PBEsol predicts that W6PtRh (P4/mmm) (-1% uniaxial strain along [001]) has a volume per atom of 15.3 Å^3/atom.

PBEsol predicts that Ta4Ir (I4/m, #87) has a volume per atom of 16.8 Å^3/atom.

rev-vdW-DF2 gives AuCuBi2O2S2 (P-4m2) a volume per atom of 17.0 Å^3/atom.

PBEsol predicts that CoAu6Al (P4/mmm, #123) (remark: not the ground state) has a volume per atom of 16.0 Å^3/atom.